{"formula": "clean c-TaN(100) with a distorted structure", "case": "surface Ta atom (bonded to 5 N, and to 2 C of the adsorbate; 0.6 Å below the adsorbate-free surface's top heavy atom) beside intact adsorbed aniline, areal coverage of 0.65 per square nanometer", "xc": "PBEsol ΔSCF on r2SCAN+rVV10 geometries", "remark": "its lab check passed, but had no case like this; the thin slab distorts; the surface is metastable, as it has a lower form; the slab is probably too thin, so it may be 0.4 eV off", "Ta 4f7/2 relative binding energy (substrate line set to zero) [eV]": -0.25}
{"formula": "gaseous SiMe3(NC4H8)", "case": "name: trimethyl(pyrrolidino)silane", "xc": "ωB97M-V without VV10//ωB97X-D3(BJ)", "remark": "not checked against measurements", "mean static electronic polarizability ⟨α⟩ [Å3]": 17.4}
{"formula": "Al3 Ta1", "sg": "I4/mmm, #139", "case": "Al-site vacancy (V(Al)), site with mult. 2, site symm. 4/mmm, Al3Ti-type (D0_22) structure", "xc": "PBEsol + dilute-defect thermodynamics", "remark": "the same calculation in r2SCAN missed its lab check on diffusion in compounds", "apparent defect formation energy at 300 °C, stoichiometric composition [eV]": 1.60, "effective formation energy at 300 °C with 0.2 at.% excess Al [eV]": 2.03, "effective formation energy at 300 °C with 0.2 at.% excess Ta [eV]": 1.27}
{"formula": "process SiFCl₂I(g) + e⁻ → SiFCl₂(g) + I⁺(g) + 2e⁻", "xc": "ωB97M-V//ωB97X-D3(BJ)", "remark": "not checked against measurements", "0 K thermochemical limit for the reaction [eV]": 13.51}
{"formula": "1st TS for Si-O cleavage with OH⁻(aq) as the etching species and the Si(OH)₂F-OSi(OH)₃ cluster standing in for SiO₂", "case": "no further explicit waters, etchant at 1 mol/L, associative path; at this point: Si-O forms and H transfer", "xc": "B3LYP-D4/C-PCM", "Si–O distance to the leaving group [Å]": 1.640, "modulus of the imaginary frequency ω_i [1/cm]": 160, "d(Si–O) of the forming bond [Å]": 2.080, "angle between the forming bond and the leaving-group bond [°]": 86}
{"formula": "2-atom cluster of ruthenium on an α-cristobalite SiO₂(101) slab terminated with 4.9 single silanols nm⁻²", "case": "lowest in energy among the heaped or upright isomers", "xc": "r2SCAN+rVV10", "minimum Ru-Ru interatomic distance in the cluster [Å]": 2.14, "distance to the nearest surface O atom [Å]": 2.26, "q_B(cluster) [e]": 0.10, "net Hirshfeld spin moment of the cluster [μ_B]": 3.9, "cluster adhesion energy referenced to the unrelaxed gas-phase cluster in its supported shape (positive means bound) [eV]": 1.30}
{"formula": "amorphous In-Ga oxide (In:Ga = 2:1)", "case": "O atom (bonded to 3 In and 1 Ga; 3.59 Å from the defect) at interstitial H (charge +1; as a hydroxyl; nearest metals In at 2.6 Å, In at 2.6 Å, In at 2.9 Å, In at 3.2 Å and Ga at 3.4 Å)", "xc": "DFT (r2SCAN)", "remark": "not checked against measurements; a learned potential made the glass; without the cell's charged background, about 0.2 eV higher per unit of positive charge; with the core hole its sign may differ", "initial-state ΔBE(O 1s) vs. the O mean in the defect-free film [eV]": 0.11, "initial-state ΔBE(O 1s) vs. the same atom without the defect [eV]": 0.03}
{"formula": "gaseous Rh(SMe2)", "case": "name: (dimethyl sulfide)rhodium", "xc": "ωB97M-V//ωB97X-D3(BJ)", "remark": "not checked against measurements", "first adiabatic ionization energy [eV]": 6.17}